Q: What does PBEsol give for neutral Va_Y in rhombohedral Y₆VO₁₂ [R3̄, No. 148] (38-atom cell)?
A: The density of states within about 0.4 eV of the Fermi level is 0.394 states/eV per atom, the spin polarisation near the Fermi level is -37.09 %, the net spin moment of the cell is 4.999 μB and the largest spin moment on one atom is 0.600 μB.

Task: estimate the AM05 result for Se_P in rhombohedral RbCd₄P₂As [R3̄m, No. 166] (25% Se).
Answer: calculated gap between filled and empty levels 0.000 eV

Task: estimate the HSE06 result for Cl_S in rhombohedral Ta₁₄AuS₂ [R3̄, No. 148] (1 in 4).
Answer: density of states within about 0.4 eV of the Fermi level 0.509 states/eV per atom

Task: estimate the HSEsol result for the tetragonal VIr₈(100) surface [I4/mmm, No. 139] (8.1 Å film) (remark: doubtful: it includes the strain energy of another functional's geometry).
Answer: surface energy 3.65 J/m²

Q: What does N12 give for the orthorhombic Cr₄Ni(001) surface [Fmmm, No. 69] (9.9 Å film)?
A: The calculated band gap is 0.00 eV.

Task: estimate the HSE06+D3 result for monoclinic As₄O₂Se₃S [Cm, No. 8] (remark: doubtful: the cell and its end members may not have kept one structure).
Answer: energy of mixing from As2OS2 and As2OSe2 in the C2/m structure -0.583 meV/atom

Task: estimate the PBEsol result for Cs2UI6 [Fm-3m].
Answer: density 5.189 g/cm³, mean distance to the nearest neighbour 3.235 Å, lattice constant a 11.74 Å and mean distance from I to its nearest neighbour 2.972 Å

Task: estimate the r2SCAN result for the tetragonal TaPd(110) surface [P4/mmm, No. 123] (7.9 Å film).
Answer: mean distance to the nearest neighbour 2.738 Å, distance between the film's outermost nuclei 5.795 Å and shortest distance between two atoms 2.732 Å

Q: What does BEEF-vdW give for the hexagonal FeAl₆Si₂(101̄0) surface [P6̄2m, No. 189] (17.3 Å film)?
A: The density of states within about 0.2 eV of the Fermi level is 0.288 states/eV per atom.

Task: estimate the HISS result for the monoclinic Sr₂Pt₂Sn(100) surface [C2/c, No. 15] (9.8 Å film) (remark: doubtful: it includes the strain energy of another functional's geometry).
Answer: surface energy 0.77 J/m²

Task: estimate the PBEsol result for the tetragonal LaAuCuGa₂(110) surface [P4/nmm, No. 129] (6.5 Å film).
Answer: surface energy 1.26 J/m²

Task: estimate the PBEsol result for the orthorhombic Ge₉C(100) surface [Imm2, No. 44] (3.8 Å film).
Answer: electron affinity 4.31 eV

Q: What does AM05 give for the orthorhombic MgInBr₃(010) surface [Pnma, No. 62] (3.9 Å film)?
A: The electron affinity is 2.31 eV.

Q: What does WC give for Fe4CoPd2Ni [I4/mmm]?
A: The density of states within about 0.4 eV of the Fermi level is 0.917 states/eV per atom, the spin polarisation near the Fermi level is -42.23 % and the largest spin moment on one atom is 2.753 μB.

Task: estimate the r2SCAN+D3(BJ)-ATM result for the tetragonal KAgSe(100) surface [P4/nmm, No. 129] (8.9 Å film).
Answer: surface energy 0.50 J/m²

Task: estimate the r2SCAN result for the tetragonal MoAlSb(100) surface [I4mm, No. 107] (5.2 Å film).
Answer: mean distance to the nearest neighbour 2.597 Å, distance between the film's outermost nuclei 3.862 Å and shortest distance between two atoms 2.319 Å

Q: What does r2SCAN give for Ta substituting for Nb (15-fold site) in Nb4Cu3 [Cmmm] (1 in 16)?
A: The substitution energy is -0.03 eV.

Q: What does HSE06 give for Cu2CdGeSe4 [Pc] (remark: doubtful)?
A: The calculated widest gap near the Fermi level is 0.914 eV.
Measurements on Cu2CdGeSe4 (α, stannite type, I-42m) find a band gap of 1.2 eV.

Task: estimate the r2SCANh result for neutral Va_O (site 6 of 7) in triclinic K₂Cu₃Ge₅O₁₄ [P1̄, No. 2] (48-atom cell).
Answer: calculated widest gap near the Fermi level 1.726 eV, calculated gap between filled and empty levels 1.726 eV, net spin moment of the cell 6 μB and largest spin moment on one atom 0.736 μB

Q: What does r2SCAN+SOC give for neutral Te_Ge in orthorhombic PtGeTe [Pca2₁, No. 29] (24-atom cell, from the pure elements) (remark: doubtful: it includes the strain energy of another functional's geometry)?
A: The defect formation energy is 1.34 eV.

Q: What does r2SCAN give for neutral Va_N (next to 3 Al and 1 In) in trigonal ScInAl₂N₄ [P3m1, No. 156] (32-atom cell, from the pure elements)?
A: The defect formation energy is 4.76 eV.

Q: What does SOGGA give for In5GaAl2N2P6 [Cm] (remark: doubtful: it includes the strain energy of another functional's geometry)?
A: The energy of mixing from Ga3AlNP3 and In3AlNP3 in the R3m structure is -23.21 meV/atom.

Q: What does GW (G0W0 from r2SCAN) give for a neutral Se vacancy (next to 3 Hg and 1 Zn) in Cd3Hg3Zn2Se8 [Cmm2] (32-atom cell)?
A: The calculated widest gap near the Fermi level is 1.186 eV and the calculated gap between filled and empty levels is 1.186 eV.

Q: What does MACE-MPA-0 (machine-learned potential) give for cubic Zn₆GeO₈ [Fm3̄m, No. 225]?
A: The Poisson's ratio (Hill average) is 0.341, the longitudinal speed of sound in a polycrystal is 6.014 km/s, the transverse speed of sound in a polycrystal is 2.954 km/s and the elastic Debye temperature is 447.5 K.

Q: What does HSE06 give for neutral Va_B (3-fold site) in triclinic calcium metaborate [P1, No. 1] (28-atom cell)?
A: The calculated widest gap near the Fermi level is 3.611 eV, the calculated gap between filled and empty levels is 3.611 eV, the net spin moment of the cell is 1 μB and the largest spin moment on one atom is 0.732 μB.

Q: What does r2SCAN+rVV10 give for the rhombohedral Co₃Al₄(101̄1) surface [R3̄m, No. 166] (6.8 Å film)?
A: The net moment is 0.28 μB per atom.

Q: What does PBEsol give for tetragonal VPd₂Cu [P4/mmm, No. 123]?
A: The bulk modulus is 200 GPa.

Task: estimate the HSE06 result for the monoclinic YCuSTe(010) surface [P2₁/c, No. 14] (7.4 Å film).
Answer: surface energy 0.76 J/m²

Q: What does r2SCAN give for the cubic VW₃(110) surface [Fm3̄m, No. 225] (8.8 Å film)?
A: The mean distance to the nearest neighbour is 2.649 Å, the distance between the film's outermost nuclei is 6.513 Å and the shortest distance between two atoms is 2.645 Å.

Q: What does HSE06 give for the orthorhombic stannic oxide(001) surface [Pnma, No. 62] (5.6 Å film)?
A: The mean distance to the nearest neighbour is 2.021 Å, the distance between the film's outermost nuclei is 4.929 Å and the shortest distance between two atoms is 1.955 Å.

Q: What does PBEsol give for a (0001)-oriented film of Rh₂Co (about 13 Å thick ({111} on the underlying cubic axes), with Ru for the outermost Rh)?
A: The net moment is 0.56 μB per atom.

Task: estimate the PBEsol result for a neutral Nb vacancy in NbRhAu [I4mm] (27-atom cell, from the pure elements).
Answer: defect formation energy 2.49 eV